Simulation summary

compound  case  theory  remark  mean Br-Hf ICOHP for added Br bonded to 1 Hf [eV]  mean Br-Hf bond order (ICOBI) for added Br bonded to 1 Hf
hydroxylated monoclinic HfO2(001), with 7.6 bridging OH per nm², after replacing 1.9 OH per nm² by Br  1.05 nm² cell  r2SCAN+rVV10  from a provisional projection  -3.66  0.66